DFT results

Within DFT (LDA), BeP2 (P21/c) (+0.5% biaxial strain in the (010) plane) is found to have a calculated bandgap of 1.0 eV. Within PBEsol+D3, orthorhombic SO2 (Aea2) (at 2 GPa) is found to have a calculated bandgap of 1.5 eV. rhombohedral ScBaB2O6 (R-3) (+2% uniaxial strain along [1-100]) was studied in DFT (LDA), where its calculated bandgap equals 0.0 eV. rhombohedral CO2 (R-3m) was studied in OFR2, where its calculated bandgap equals 6.6 eV.